{"compound": "SnMg2K4Si", "space_group": "Amm2, No. 38", "method": "PBEsol", "G_VRH [GPa]": 8.94, "isotropic Young's modulus in the Voigt–Reuss–Hill (VRH) scheme [GPa]": 22.44, "Poisson's ratio (Voigt–Reuss–Hill average)": 0.254, "polycrystalline longitudinal sound velocity [km s⁻¹]": 3.647, "transverse acoustic velocity vT in polycrystalline form [km s⁻¹]": 2.094, "Debye temperature from elastic constants [K]": 210.1}